Within r2SCAN+rVV10, the etch step Br2(g) → 2 Br (each on 1 Si) (Br2 breaking its Br-Br bond) on bare Si(100), with buckled dimers (p(2×2)) (1.18 nm² cell) is found to have a dipole change Δμ per cell along the outward surface normal (adsorbed-product state minus starting surface) of -0.13 e Å.